a shorted capacitor of wurtzite Al0.67Sc0.33N (0001) between Ti-ended TiN(111) electrodes, 8 cation planes thick, ordered alloy with zigzag chains of the rarer cation, rock-salt TiN strained to fit the film, abrupt single-domain model, polarized from bottom to top, with one added N atom in the top electrode, one per 55 Å², neutral cell by r2SCAN+rVV10 (remark: not checked against measurements; the electrode is strained by up to 5.6%) → distance from the added N to the nearest Ti (after relaxation) 1.90 Å, distance from the added N to the nearest N (after relaxation) 1.30 Å